Simulation summary

Formula	System	Method	Remark	Electronic reaction energy [eV]	Reaction free energy with each gas at 1 bar (200 °C) [eV]	Reaction free energy with each gas at 1 bar (300 °C) [eV]	Reaction free energy with each gas at 1 bar (400 °C) [eV]
reaction Mo((CH3)3CN)2Cl2(g) + 1/5 H2O(g) → Mo(s) + 2 CH3C(CH3)NH(g) + 3/5 CH3CCH(g) + 1/5 CO(g) + 2 HCl(g)	-	optB88-vdW//rev-vdW-DF2	this method missed its lab check, putting depositions too far uphill	4.58	1.48	0.91	0.35
reaction Rh(hfac)(CO)2(g) + 3 HCOOH(g) → Rh(s) + 10 CO(g) + 1/2 H2(g) + 6 HF(g)	hfac: hexafluoroacetylacetonate	RPBE//rev-vdW-DF2	this method missed its lab check, putting depositions too far uphill	5.24	-4.77	-6.65	-8.52
reaction Ru(cymene)(tmm)(g) + 38 O3(g) → Ru(s) + 14 CO2(g) + 38 O2(g) + 10 H2O(g)	cymene: p-cymene, tmm: trimethylenemethane	RPBE//rev-vdW-DF2	this method missed its lab check, putting depositions too far uphill	-134.08	-149.40	-152.72	-155.96